DFT results

Cs1 Li1 Pt1 Se3 (P21/m); vdW-DF-cx; formation energy with respect to competing phases: 48 meV atom⁻¹
F12 Lu1 Mn1 Na1 Sc2 (P1); r2SCAN; formation energy with respect to competing phases: 45 meV atom⁻¹
Cr1 Mn1 O6 Ti2 (P1); r²SCAN+U; formation energy with respect to competing phases: 44 meV atom⁻¹
H2 Mn7 Ti6 (C2); r2SCAN; formation energy with respect to competing phases: 41 meV atom⁻¹
Co1 Li3 Ni1 O5 (P-1); r²SCAN+U; formation energy with respect to competing phases: 40 meV atom⁻¹
Cl4 Cr1 V1 (C2/c); r²SCAN+U+rVV10; formation energy with respect to competing phases: 61 meV atom⁻¹
Cr1 F6 K1 Mn1 (F-43m); PBE; formation energy with respect to competing phases: -10 meV atom⁻¹
B3 Ge1 Na1 (Cm); r2SCAN; formation energy with respect to competing phases: 28 meV atom⁻¹
La1 O6 Os1 Ti1 (P42/m); r2SCAN; formation energy with respect to competing phases: 50 meV atom⁻¹
C2 Gd1 V1 (P63/mmc); r2SCAN; formation energy with respect to competing phases: 37 meV atom⁻¹
Ag3CuF6 (P21/c); r²SCAN+rVV10; formation energy with respect to competing phases: 23 meV atom⁻¹; E_coh per atom: 3.33 eV atom⁻¹; electronic DOS g(E_F): 0.16 per eV per atom
Ac2 Ba1 O8 Si2 (R-3m); r2SCAN; formation energy with respect to competing phases: 16 meV atom⁻¹